Formula & Symmetry & System & Functional & Result \\
\hline
O1-NiO₂ & - & uniaxially strained by +1.5% along [11̄00], zero transverse strain & r2SCAN+D3(BJ) & mean distance to the nearest neighbour 1.864 Å; shortest distance from O to its first shell of neighbours 1.864 Å; longest distance from O to its first shell of neighbours 1.873 Å \\
InGa3N4 & P-43m & - & SCAN+rVV10 & energy of mixing from GaN and InN in the F-43m structure 45.27 meV/atom \\
Li5Cu3 & P4/mmm & - & PET-OMAD-S (machine-learned potential) & elastic constant C44 17.25 GPa; Poisson's ratio (Hill average) 0.327; longitudinal speed of sound in a polycrystal 3.962 km/s; transverse speed of sound in a polycrystal 2.010 km/s; elastic Debye temperature 280.2 K \\
orthorhombic Al₄P₃As & No. 25 & - & PET-OMat-S (machine-learned potential) & elastic Debye temperature 488.1 K \\
Ag2CdSnSSe3 & Cm & - & HSE06 & formation energy -0.4 eV per atom \\
tetragonal Au₃BaGe & No. 107 & - & SevenNet-l3i5 (machine-learned potential) & formation energy -0.5 eV per atom \\
cubic AlYF₆ & No. 225 & biaxial ε_∥ = -1.5%, (001) plane & mBEEF & energy relative to the unstrained cell 6.845 meV/atom; mean in-plane stress, positive in tension -4.473 GPa \\
Hf2CN4 & P-3m1 & +1% uniaxial strain along [0001] & HSE06 & calculated band gap 3.5 eV \\
ceria (CeO2) & Fm-3m & +3% shear strain between [001] and [110] & PBEsol & energy relative to the unstrained cell 2.210 meV/atom; shear stress 1.806 GPa \\
AgBiSBr2 & Cmcm & - & r2SCAN & density 6.372 g/cm³; mean distance to the nearest neighbour 2.729 Å; lattice constant a 4.080 Å; lattice constant b 14.20 Å; lattice constant c 9.154 Å; mean distance from the Br site to its 10 nearest neighbours 3.387 Å \\
CsRbAu2O4 & Amm2 & at 1 GPa & HSE06 & lattice constant a 5.997 Å; lattice constant b 4.825 Å; lattice constant c 12.50 Å; density 6.208 g/cm³; mean distance to the nearest neighbour 2.213 Å; shortest distance from Cs to its first shell of neighbours 2.894 Å \\
orthorhombic Al₃InN₄ & No. 38 & under uniaxial strain of -2.4% in the [100] direction & PBEsol & energy relative to the unstrained cell 5.678 meV/atom; uniaxial stress, positive in tension -6.549 GPa \\
Ga4Te2SeS & R3m & - & r2SCAN+rVV10 & hole mass (harmonic mean over directions) 0.307 m_e \\
tetragonal RhAlMo₂ & No. 123 & - & r2SCAN & resistivity times mean free path, ρλ (in the basal plane) 9.802 10⁻¹⁶ Ω m²; resistivity times mean free path, ρλ (along c) 11.97 10⁻¹⁶ Ω m² \\
orthorhombic B₄PAsSb₂ & No. 38 & biaxial ε_∥ = +0.75%, (010) plane & HSE06 & calculated smallest direct gap 1.316 eV \\
tetragonal YInSc₂N₄ & No. 99 & - & PBEsol & volume 12 Å³ per atom \\